Simulation summary

When ZnEt2 adsorbed on hydroxylated monoclinic ZrO2(-111), with 4.5 bridging OH per nm² (not dissociated, surface concentration 0.75E14 cm-2) is calculated with r2SCAN+rVV10 (remark: a bond of the surface opens), the shortest C_ads–Zr_surf bond distance is 2.70 Å, the shortest H_ads–Zr_surf bond distance is 2.33 Å, the shortest Zn_ads–O_surf bond distance is 2.07 Å and the maximum change in Zn–C bond length upon adsorption is 0.126 Å.